According to transition-state theory on r2SCAN+rVV10, tetrakis(dimethylamido)hafnium adsorbed on a full inhibitor layer of (dimethylamino)trimethylsilane (bound by SiMe3(NMe2) + H* → SiC3H9* + C2H7N; 3.1 per nm²) on monoclinic HfO2(-111) hydroxylated to 2.3 OH/nm² at terminal sites and 2.3 OH/nm² at bridging sites (A = 1.31 nm² per cell) (remark: not checked against measurements; with estimated vibrations) has a log10 of the molecular desorption rate constant in s⁻¹ at 150 °C of 12.5. According to transition-state theory on HSE06-D3(BJ)//r2SCAN+rVV10, hydridodimethylaluminium adsorbed on a full inhibitor layer of (dimethylamino)trimethylsilane (bound by SiMe3(NMe2) + H* → SiC3H9* + C2H7N; 2.8 per nm²) on amorphous SiO2 with 4.1 OH per nm² (1.45 nm² cell) (remark: not checked against measurements; one patch of a glass that a learned potential made; the slab has a lower form; with estimated vibrations) has a log10 of the molecular desorption rate constant in s⁻¹ at 150 °C of 11.6. At the transition-state theory on rev-vdW-DF2//r2SCAN+rVV10 level, H2 adsorbed on amorphous Ta2O5, 4.7 OH per nm², after the RuCpEt(CO)2 reaction O-H* + RuCpEt(CO)2 → O-Ru(C5H5)(CO)2* + C2H6 (A = 1.27 nm² per cell) (remark: not checked against measurements; one patch of a glass that a learned potential made; the slab has a lower form) shows a log10 of the molecular desorption rate constant in s⁻¹ at 450 °C of 13.1. At the transition-state theory on rev-vdW-DF2//r2SCAN+rVV10 level, SiH3(NSi2H6) adsorbed on a full inhibitor layer of butanethiol (bound by BuSH → C4H9S* + ½ H2; 6.1 per nm²), less one molecule per cell, on bare W(110) (1.48 nm² cell) (remark: not checked against measurements; its electronic state is in doubt; the reference layer relaxed to a lower form; with estimated vibrations) shows a log10 of the molecular desorption rate constant in s⁻¹ at 150 °C of 12.8. At the transition-state theory on ωB97M-V//r2SCAN+rVV10 level, MoO2Cl2 adsorbed on a full inhibitor layer of acetic acid (bound by AcOH + OH* → C2H3O2* + H2O; 4.1 per nm²), less one molecule per cell, on native oxide of molybdenum, modeled as amorphous MoO3 with 4.1 OH per nm² (A = 1.46 nm² per cell) (remark: not checked against measurements; a structure isn't fully relaxed; one patch of a glass that a learned potential made; the reference layer relaxed to a lower form; with estimated vibrations) shows a log10 of the molecular desorption rate constant in s⁻¹ at 250 °C of 12.2. According to transition-state theory on optB88-vdW//r2SCAN+rVV10, (2,4-dimethylpentadienyl)(ethylcyclopentadienyl)ruthenium adsorbed on a full inhibitor layer of 3-hexyne (bound by hexyne → C6H9* + ½ H2; 2.7 per nm²) on Cu(111) (clean surface) (A = 1.48 nm² per cell) (remark: not checked against measurements; with estimated vibrations) has a log10 of the molecular desorption rate constant in s⁻¹ at 150 °C of 10.4 and a log10 of the molecular desorption rate constant in s⁻¹ at 250 °C of 12.0. According to transition-state theory on optB88-vdW//r2SCAN+rVV10, Mo(CO)6 adsorbed on a full inhibitor layer of hexafluoroacetylacetone (enol) (bound by Hhfac → C5HO2F6* + ½ H2; 2.8 per nm²) on bare TiN(100) (1.78 nm² cell) (remark: not checked against measurements; its electronic state is in doubt; with estimated vibrations) has a log10 of the molecular desorption rate constant in s⁻¹ at 150 °C of 11.3, a log10 of the molecular desorption rate constant in s⁻¹ at 250 °C of 12.3 and a log10 of the molecular desorption rate constant in s⁻¹ at 350 °C of 13.0. According to transition-state theory on HSE06-D3(BJ)//r2SCAN+rVV10, tetrakis(dimethylamido)hafnium adsorbed on β-Si3N4(0001) with 6.0 Si-H and 6.0 NH per nm² (1.50 nm² cell) (remark: not checked against measurements) has a log10 of the molecular desorption rate constant in s⁻¹ at 150 °C of 10.3 and a log10 of the molecular desorption rate constant in s⁻¹ at 250 °C of 12.4. At the transition-state theory on optB88-vdW//r2SCAN+rVV10 level, tetrakis(tert-butoxo)hafnium adsorbed on a full inhibitor layer of (dimethylamino)trimethylsilane (bound by SiMe3(NMe2) → SiC5H14N* + ½ H2; 1.9 per nm²) on Ru(0001) (clean surface) (A = 1.57 nm² per cell) (remark: not checked against measurements; with estimated vibrations) shows a log10 of the molecular desorption rate constant in s⁻¹ at 150 °C of 9.9 and a log10 of the molecular desorption rate constant in s⁻¹ at 250 °C of 12.0. According to transition-state theory on ωB97M-V//r2SCAN+rVV10, tetrakis(dimethylamido)hafnium adsorbed on a full inhibitor layer of (dimethylamino)trimethylsilane (bound by SiMe3(NMe2) + H* → SiC3H9* + C2H7N; 2.5 per nm²) on amorphous Si2N2O functionalized with NH2 at 1.7/nm², OH at 3.4/nm² and NH at 3.4/nm² (A = 1.18 nm² per cell) (remark: not checked against measurements; one patch of a glass that a learned potential made; the slab has a lower form; with estimated vibrations) has a log10 of the molecular desorption rate constant in s⁻¹ at 150 °C of 10.4 and a log10 of the molecular desorption rate constant in s⁻¹ at 250 °C of 12.1. At the transition-state theory on optB88-vdW//r2SCAN+rVV10 level, diethylzinc adsorbed on a full inhibitor layer of aniline (bound by aniline + OH* → C6H6N* + H2O; 4.5 per nm²) on amorphous Al2O3 surface bearing 7.2 OH groups per nm² (A = 1.11 nm² per cell) (remark: not checked against measurements; one patch of a glass that a learned potential made; the slab has a lower form; with estimated vibrations) shows a log10 of the molecular desorption rate constant in s⁻¹ at 150 °C of 11.3, a log10 of the molecular desorption rate constant in s⁻¹ at 250 °C of 12.4 and a log10 of the molecular desorption rate constant in s⁻¹ at 350 °C of 13.1. At the transition-state theory on optB88-vdW//r2SCAN+rVV10 level, MoCl5 adsorbed on a full inhibitor layer of pinacolborane (bound by HBpin → BC6H12O2* + ½ H2; 2.6 per nm²), less one molecule per cell, on Mo(110) (clean surface) (A = 1.54 nm² per cell) (remark: not checked against measurements; its electronic state is in doubt; with estimated vibrations) shows a log10 of the molecular desorption rate constant in s⁻¹ at 250 °C of -46.9, a log10 of the molecular desorption rate constant in s⁻¹ at 400 °C of -32.4 and a log10 of the molecular desorption rate constant in s⁻¹ at 550 °C of -23.3.